DFT results

Q: What does r²SCAN+rVV10 give for Mg-doped monoclinic HfO<sub>2</sub> (P21/c) with 3.12% of cation sites doped, charge-compensating O vacancies on 1.56% of O sites and uncompensated O vacancies on a further 1.56% (zero pressure, one Hf<sub>31</sub>MgO<sub>62</sub> SQS)?
A: The density is 9.955 g/cm³ and the effective polar phonon frequency is 348 cm-1.

Q: What does PBEsol give for random substitution of molybdenum by rhodium in cubic Mo (Im-3m, cubic) (concentration of 3.0 per 100 host sites)?
A: The density is 10.5 g/cm³ and the volume change from the perfect crystal with as many sites (uncertain by 0.5 points or more) is -0.3 %.

Q: What does r²SCAN+rVV10 give for polar orthorhombic ZrO<sub>2</sub> (space group 29) with cation-site Eu at 12.5% and compensating O vacancies on 3.12% of the O sublattice (zero pressure, one Zr<sub>28</sub>Eu<sub>4</sub>O<sub>62</sub> SQS) (remark: a more distorted form of the stress-free polar phase is lower)?
A: The density is 6.156 g/cm³ and the effective polar phonon frequency is 277 cm-1.

Task: estimate the PBEsol result for random substitution of aluminum by rhenium in cubic Al1 Ru1 (Pm-3m, cubic) (Al-site fraction 6%, overall site fraction 2.8/100).
Answer: density 8.58 g/cm³ and volume change from the perfect crystal with as many sites (uncertain by 0.5 points or more) 0.5 %

Q: What does r²SCAN+rVV10 give for wurtzite Zn<sub>0.67</sub>Mg<sub>0.33</sub>O with 16.7% Ca on the cation sublattice (zero pressure, one Zn<sub>24</sub>Mg<sub>16</sub>Ca<sub>8</sub>O<sub>48</sub> SQS)?
A: The density is 4.234 g/cm³, the effective polar phonon frequency (perpendicular to c) is 432 cm-1 and the effective polar phonon frequency (along c) is 371 cm-1.

Q: What does PBEsol give for random substitution of nickel by fluorine in cubic Al1 Ni1 (Pm-3m, cubic) (Ni-site fraction 12%, overall site fraction 6.1/100) (remark: many defects may have changed form on relaxing)?
A: The density is 5.62 g/cm³ and the volume change from the perfect crystal with as many sites (uncertain by 0.5 points or more) is 2.1 %.

Q: What does rev-vdW-DF2 give for solid Pt(cod)(C4F9)2 (C4F9 has SMILES F[C-](F)C(F)(F)C(F)(F)C(F)(F)F) (4 formula units per primitive cell of the P-1 molecular crystal)?
A: The density is 2.440 g/cm³.

Task: estimate the PBEsol result for random substitution of tungsten by niobium in cubic W (Im-3m, cubic) (concentration of 25.0 per 100 host sites).
Answer: density 16.7 g/cm³ and volume change from the perfect crystal with as many sites (uncertain by 0.5 points or more) 3.1 %

Q: What does r²SCAN+rVV10 give for Zn-doped monoclinic ZrO<sub>2</sub> (P21/c) with Zn on 3.12% of cation sites and charge-compensating vacancies on 1.56% of O sites (ε<sub>xx</sub> = ε<sub>yy</sub> = +2% referred to the polar phase's (001) plane, this phase's own lowest-energy orientation, one SQS realization, Zr<sub>31</sub>ZnO<sub>63</sub>)?
A: The density is 5.753 g/cm³ and the effective polar phonon frequency is 347 cm-1.

Q: What does rev-vdW-DF2 give for solid In(C9H16NO2)3 (C9H16NO2 has SMILES CCOCCN=C(C)C=C(C)[O-]) (molecular crystal, space group P21/c, 4 formula units per primitive cell, hypothetical packing copied from the Ga analogue)?
A: The density is 1.362 g/cm³ and the lattice constant along the unique axis is 8.659 Å.

Task: estimate the rev-vdW-DF2 result for solid Os(tmeda)(acac)2 (molecular crystal, sp. gr. P-1, Z(primitive) = 2, assumed isotypic with the Ru analogue).
Answer: density 1.848 g/cm³

Task: estimate the r²SCAN+rVV10 result for cation-codoped polar orthorhombic Hf<sub>0.5</sub>Zr<sub>0.5</sub>O<sub>2</sub> containing Al (3.12% of cation sites) and P (3.12% of cation sites) (zero pressure, one Hf<sub>15</sub>Zr<sub>15</sub>AlPO<sub>64</sub> SQS).
Answer: density 7.922 g/cm³ and effective polar phonon frequency 298 cm-1